Computed values

crystal	case	method	remark	result
amorphous Si3N4 with 4.3 NH2 and 4.3 NH per nm²	reaction WCl5 → WCl5* (in which the surface's Si-N bond parts), 1.16 nm² cell	r2SCAN+rVV10	one patch of a glass that a learned potential made; the slab has a lower form	QTAIM charge of the reacting Si atom at the transition state 3.07 e; QTAIM charge of the reacting N atom at the transition state -1.72 e; QTAIM charge of the reacting W atom at the transition state 2.34 e; QTAIM charge of the reacting Cl atom at the transition state -0.67 e
SiO2(101) surface (α-cristobalite) bearing 4.9 OH/nm² as single silanols	reaction O-SiH2(NHtBu)* + H → O-SiH2* + tBuNH2 (ligand's removal by a hydrogen atom; following O-H* + SiH2(NHtBu)2 → O-SiH2(NHtBu)* + tBuNH2; the grafted Si is bonded to one O of the surface), 1.63 nm² supercell	r2SCAN+rVV10	the saddle covers only part of the step	q_B(reacting Si, TS) 3.05 e; q_B(reacting N, TS) -1.41 e; q_B(reacting H, TS) 0.00 e
SiC (4H polytype, (0001) surface, one OH on every top Si)	etch step (*C)3Si(OH) + HBr(g) → (*C)3SiBr + H2O(g) (HBr replacing OH), cell area 0.98 nm²	r2SCAN+rVV10	on the hexagonally stacked one of this polytype's two terraces; the saddle covers only a later part of the step; the saddle may be that of another motion; charges from the smooth valence density	AIM atomic charge of the reacting Si at the TS geometry 2.65 e; AIM atomic charge of the reacting O at the TS geometry -1.32 e; AIM atomic charge of the reacting Br at the TS geometry -0.69 e; AIM atomic charge of the reacting H at the TS geometry 0.65 e
bare W(110)	reaction SiH2Cl2 → SiH2Cl* + Cl* (dissociative adsorption), 1.13 nm² cell	r2SCAN+rVV10	-	q_B(reacting Si, TS) 1.46 e; q_B(reacting Cl, TS) -0.63 e
clean C54-TiSi2(001)	reaction MoO2Cl2 → MoOCl* + O* + Cl* (in which further bonds part too), surface cell area 1.57 nm²	r2SCAN+rVV10	other bonds change too; the slab has a lower form	QTAIM charge of the reacting Si atom at the transition state 0.41 e; QTAIM charge of the reacting Mo atom at the transition state 0.93 e; QTAIM charge of the reacting O atom at the transition state -1.43 e